Simulation summary

Task: estimate the r²SCAN result for Si2Al3 (No. 166).
Answer: mean atomic volume 15.0 Å³/atom

Task: estimate the r²SCAN result for ordered BaSe0.25Te0.75 (No. 65) (+1.6% biaxial strain in the (001) plane, other dimensions held).
Answer: lowest ω_opt(Γ) (< 0 if imaginary) 44.96 cm-1, mean clamped-ion dielectric constant 5.108 and mean long-wavelength refractive index 2.260

Q: What does GGA-PBEsol give for BaCF (C2/m) (+2.4% biaxial strain in the (001) plane)?
A: The strain energy E_s is 5.712 meV atom⁻¹ and the mean biaxial stress (tension positive) is 1.771 GPa.

Task: estimate the PET-OMat-S (machine-learned potential) result for L12 Mn3Ge (Pm-3m) (+1% biaxial strain in the (001) plane) (remark: without LO-TO splitting).
Answer: highest optical phonon frequency at Γ 305 cm-1

Q: What does rVV10 give for MgCdSeS (Pmm2) (-2.25% biaxial strain in the (001) plane)?
A: The mean atomic volume is 20.6 Å³/atom.

Q: What does rVV10 give for AuGaTe2 (P1) (+1% biaxial strain in the (001) plane)?
A: The lowest ω_opt(Γ) (< 0 if imaginary) is 24.65 cm-1.

Task: estimate the WC result for MgAg2Se4 (No. 88).
Answer: computed E_gap 0.00 eV

Task: estimate the GGA-PBEsol result for AlGa3PAs2Sb (No. 1) (remark: doubtful).
Answer: CBM effective mass 0.07 m0

Q: What does r²SCAN give for DyIrSi3 (No. 107) (remark: doubtful: the cells may be in different spin or electronic states, so their differences needn't come from the stated change)?
A: The mean atomic volume is 17.1 Å³/atom.

Q: What does PET-MAD-S 1.6 (machine-learned potential) give for Sb2ScAlO6 (No. 160) (+2.25% shear strain between [1-100] and [0001])?
A: The strain energy E_s is 0.452 meV atom⁻¹ and the shearing stress (τ) is 0.536 GPa.

Task: estimate the HSE result for YCuAl (No. 189).
Answer: DOS within ~0.2 eV of E_F 0.380 states/eV per atom

Q: What does HSE give for CdAs2 (No. 98) (-1.6% uniaxial strain along [001]) (remark: without LO-TO splitting)?
A: The highest optical phonon frequency at Γ is 266 cm-1.

Q: What does DFT-LDA give for CdB2GeO6 (No. 148) (remark: doubtful: it includes the strain energy of another functional's geometry)?
A: The enthalpy of formation is -2.25 eV atom⁻¹.

Task: estimate the r²SCAN result for MgV2S6 (No. 12).
Answer: hole effective mass m_h* harmonically averaged over directions 1.094 m0 and max. Γ phonon freq. (computed cell) 544.1 cm-1

Task: estimate the SevenNet-l3i5 (machine-learned potential) result for NaAlGeO4 (No. 82).
Answer: bulk modulus B 50 GPa

Q: What does r²SCAN give for Nb4Au (I4/m)?
A: The mean atomic volume is 17.9 Å³/atom.